First-principles data

[PBEsol with spin–orbit coupling + Landauer transport] S at the Σ5 (001) twist grain boundary in fcc Ir, substituting for Ir, 1.35 solute atoms per nm² (remark: the same calculation in r2SCAN missed its lab check on pure metals' clean boundaries; may not be converged): additional specific resistance due to the solute = 0.075 fΩ m², area-specific resistance = 0.687 fΩ m², average reflection probability R = 56.9 %, G/A (Landauer) = 0.8288 ×10¹⁵ S/m²
[LAK + Landauer transport] Sc at the Σ3 symmetric tilt GB (coherent twin, plane (112), axis [1-10]) in bcc Mo, substitutional (Mo replaced), solute loading 8.22 atoms per nm² (remark: the same calculation in r2SCAN missed its lab check on pure metals' clean boundaries; the solute hardly binds there; the solute's site lies off the boundary plane; the solute changed the boundary's structure; may not be converged): additional specific resistance due to the solute = 0.474 fΩ m², area-specific resistance = 1.15 fΩ m², average reflection probability R = 57.0 %, G/A (Landauer) = 0.4957 ×10¹⁵ S/m²
[PBEsol + Landauer transport] silver on the Al sublattice at the Σ5 (310)[001] symmetric tilt grain boundary in L1₂-ordered Al₃Sc, boundary loaded with 1.89 solute atoms per nm² (remark: the same calculation in r2SCAN missed its lab check on pure metals' clean boundaries; may not be converged): additional specific resistance due to the solute = 0.16 fΩ m², area-specific resistance = 1.92 fΩ m², average reflection probability R = 52.7 %, G/A (Landauer) = 0.2747 ×10¹⁵ S/m²
[PBEsol + Landauer transport] Mo substituting for Cu at the Σ5 (310)[001] symmetric tilt grain boundary in θ-CuAl2, boundary loaded with 1.1 solute atoms per nm² (remark: the same calculation in r2SCAN missed its lab check on pure metals' clean boundaries; may include another fault beside the boundary; a lower, rearranged form isn't counted; may not be converged): additional specific resistance due to the solute = 0.317 fΩ m², area-specific resistance = 0.764 fΩ m², average reflection probability R = 42.2 %, G/A (Landauer) = 0.5526 ×10¹⁵ S/m²
[PBEsol + Landauer transport] Ti replacing Si at a (011) twin boundary in NiSi (MnP-type), boundary loaded with 1.51 solute atoms per nm² (remark: the same calculation in r2SCAN missed its lab check on pure metals' clean boundaries; the solute hardly binds there; the solute's site lies off the boundary plane; may not be converged): additional specific resistance due to the solute = 0.060 fΩ m², area-specific resistance = 1.84 fΩ m², average reflection probability R = 51.2 %, G/A (Landauer) = 0.2781 ×10¹⁵ S/m²
[LAK + Landauer transport] Cu-decorated Σ3 (111)[1-10] STGB of BCC W, at interstitial sites, 2.87 atoms nm⁻² of solute (remark: the same calculation in r2SCAN missed its lab check on pure metals' clean boundaries; may not be converged): additional specific resistance due to the solute = -0.29 fΩ m², area-specific resistance = 1.38 fΩ m², average reflection probability R = 50.5 %, G/A (Landauer) = 0.3648 ×10¹⁵ S/m²
[r2SCAN + Landauer transport] P at the Σ13 (510)[001] symmetric tilt grain boundary in fcc Cu, substituting for Cu, 3.07 solute atoms per nm² (remark: this method missed its lab check on pure metals' clean boundaries; may not be converged): additional specific resistance due to the solute = 0.239 fΩ m², area-specific resistance = 0.351 fΩ m², average reflection probability R = 28.4 %, G/A (Landauer) = 0.8086 ×10¹⁵ S/m²
[LAK + Landauer transport] S at the Σ9 (114)[1-10] symmetric tilt grain boundary in fcc Rh, substituting for Rh, 0.82 solute atoms per nm² (remark: the same calculation in r2SCAN missed its lab check on pure metals' clean boundaries; may not be converged): additional specific resistance due to the solute = 0.049 fΩ m², area-specific resistance = 0.448 fΩ m², average reflection probability R = 51.7 %, G/A (Landauer) = 1.155 ×10¹⁵ S/m²
[r2SCAN + Landauer transport] Mg-doped Σ7 (0001) twist grain boundary of hcp Ru, substitutional (Ru replaced), solute loading 2.26 atoms per nm² (remark: this method missed its lab check on pure metals' clean boundaries; may not be converged): additional specific resistance due to the solute = 0.203 fΩ m², area-specific resistance = 0.830 fΩ m², average reflection probability R = 58.3 %, G/A (Landauer) = 0.7028 ×10¹⁵ S/m²
[PBEsol + Landauer transport] Ti on the Co site at the Σ3 (112)[1-10] symmetric tilt GB in CaF₂-type CoSi₂, boundary loaded with 0.96 solute atoms per nm² (remark: the same calculation in r2SCAN missed its lab check on pure metals' clean boundaries; may not be converged): additional specific resistance due to the solute = 0.1 fΩ m², area-specific resistance = 1.70 fΩ m², average reflection probability R = 58.1 %, G/A (Landauer) = 0.3420 ×10¹⁵ S/m²
[PBEsol + Landauer transport] Al substituting for Ti at the (101) twin boundary in C54 TiSi₂, solute density 1.24 per nm², axis labels chosen so that a < b < c (remark: the same calculation in r2SCAN missed its lab check on pure metals' clean boundaries; may not be converged): additional specific resistance due to the solute = 0.187 fΩ m², area-specific resistance = 1.16 fΩ m², average reflection probability R = 42.7 %, G/A (Landauer) = 0.3686 ×10¹⁵ S/m²
[LAK + Landauer transport] Σ7(321)[-111] symmetric tilt GB of CsCl-type RuAl with Ni replacing Al, boundary loaded with 1.0 solute atoms per nm² (remark: the same calculation in r2SCAN missed its lab check on pure metals' clean boundaries; may not be converged): additional specific resistance due to the solute = 0.040 fΩ m², area-specific resistance = 1.22 fΩ m², average reflection probability R = 62.5 %, G/A (Landauer) = 0.5114 ×10¹⁵ S/m²
[r2SCAN + Landauer transport] Σ7(321)[-111] symmetric tilt GB of CsCl-type NiAl with Co replacing Al, boundary loaded with 3.26 solute atoms per nm² (remark: this method missed its lab check on pure metals' clean boundaries; the functionals differ widely on the added resistance; what a magnetic solute adds depends strongly on the functional; may not be converged): additional specific resistance due to the solute = 0.059 fΩ m², area-specific resistance = 0.798 fΩ m², average reflection probability R = 45.5 %, G/A (Landauer) = 0.5702 ×10¹⁵ S/m²
[PBEsol + Landauer transport] Ni at the Σ5 [001] symmetric tilt grain boundary with (210) boundary plane in fcc Al, at interstitial sites, 2.8 atoms nm⁻² of solute (remark: the same calculation in r2SCAN missed its lab check on pure metals' clean boundaries; may not be converged): additional specific resistance due to the solute = 0.047 fΩ m², area-specific resistance = 0.433 fΩ m², average reflection probability R = 39.2 %, G/A (Landauer) = 0.9066 ×10¹⁵ S/m²